1. gas-phase reaction MoO2(acac)2 → MoO2(acac) + acac, acac: acetylacetonate: r2SCAN-D4//PBE0-D3(BJ) (remark: not checked against measurements) enthalpy of reaction at 298 K 323.3 kJ mol⁻¹
2. the gas-phase dissociative electron attachment e⁻ + TaOCl → TaCl⁻ + O: CCSD(T)//ωB97X-D3(BJ) (remark: not checked against measurements; a ground state's spin is unsure; lacks the spin-orbit correction) 0 K thermochemical limit for the reaction 7.03 eV
3. V2N (divanadium nitride) in P-31m, No. 162, Al at the N position (Al_{N}), most stable of the symmetry-inequivalent sites: optB86b-vdW on r2SCAN geometries (remark: not checked against measurements) Al impurity formation energy, referenced to bulk Al and N2 7.22 eV
4. Ir on Ta's site in amorphous Ru37Ta37N26, mean over sites: r2SCAN (remark: not checked against measurements; a learned potential made the glass; only 2 sites gave a value) formation energy of the substitutional atom, bulk Ir and Ta references 1.91 eV